First-principles data

## zircon-type HfO₄Si, V_O, net spin 1 μB at charge -1 and 0 μB at charge -2
HISS results
remark: one charge is never the lowest (negative U); the spin is unsure; this method missed its lab check
transition level above valence band (-1/-2): 7.09 eV
transition level below conduction band (-1/-2): 1.12 eV

## gas-phase ion-pair formation e⁻ + ScMe2 → ScMe⁺ + CH3⁻ + e⁻
ωB97M-V//ωB97X-D3(BJ) results
remark: not checked against measurements
thermochemical threshold energy at 0 K: 8.60 eV

## elementary step Si₃H₈* + * → SiH₃SiHSiH₃* + H* on Mo₃Si(110) with Si termination
rev-vdW-DF2 results
remark: it probably has a faster way to split
Si-H distance in the transition state (breaking bond): 2.11 Å
magnitude of the transition state's imaginary frequency (rigid slab): 414 cm-1
net Bader charge on the adsorbate in the transition state: -0.54 e
zero-point correction to the forward barrier: -0.07 eV

## O vacancy near the interface of amorphous Al₂O₃ on cubic bixbyite In₂O₃(001), 2.4 Å into the bixbyite In2O3 from interface 1, total charge +1, reaction: H in the O vacancy → the vacancy + H on a nearby anion
HISS + transition-state theory with a kT/h prefactor results
remark: one path at one site in one model; the products have a lower arrangement; not checked against measurements
log10 of the zero-point-corrected reverse rate per second (at 125 °C): 3.6
log10 of the zero-point-corrected reverse rate per second (at 400 °C): 7.6

## SiBr2Cl2 adsorbed on Si-terminated TaSi2(10-12)
detailed balance with unit sticking on rev-vdW-DF2 results
remark: this method missed its lab check on binding energies
log10 of the desorption rate constant in s⁻¹ (200 °C): 12.5
log10 of the desorption rate constant in s⁻¹ (300 °C): 13.2
log10 of the desorption rate constant in s⁻¹ (400 °C): 13.7

## CoSi (P2₁3), Ta_Co
r2SCAN results
remark: not checked against measurements; it's magnetic in only some functionals
formation energy relative to that of Ta's most stable site (extreme Co-rich limit, where a native defect costs no energy): 3.20 eV
formation energy relative to that of Ta's most stable site (extreme Si-rich limit, where a native defect costs no energy): 0.00 eV
formation energy relative to that of Ta's most stable site (chemical potentials midway between their two extremes): 1.52 eV

## non-crystalline SiO₂ with 4.1 surface OH groups per square nanometer, reaction O-H* + MoO2Cl2 → O-MoO2Cl* + HCl at a full inhibitor layer of benzotriazole (bound by benzotriazole + OH* → C6H4N3* + H2O; 2.1 per nm²), less one molecule per cell,, 1.45 nm² cell, gas at 10 Pa
transition-state theory on r2SCAN+rVV10 results
remark: not checked against measurements; one patch of a glass that a learned potential made; the reference layer relaxed to a lower form; the slab has a lower form; with estimated vibrations
log10 of the rate constant of desorption of the gaseous product in s⁻¹ (400 °C): 12.8
log10 of the reaction probability per collision (400 °C): -6.0

## a-In–Ga–Zn–O with cation ratio In:Ga:Zn = 1:1:4, Zn atom (with a share of the trapped electrons; neighbours O at 1.96, 2.05 and 2.18 Å; nearest metal Zn at 2.57 Å; 1.5 Å from the defect) at an O vacancy (charge 0; the missing O was bonded to 1 In and 3 Zn; nearest metals Zn at 1.5 Å, Zn at 1.7 Å, In at 1.9 Å, Zn at 2.5 Å and Zn at 3.6 Å)
r2SCAN results
remark: a learned potential made the glass
gain of s electrons in the atom's sphere (relative to the same atom without the defect): 0.06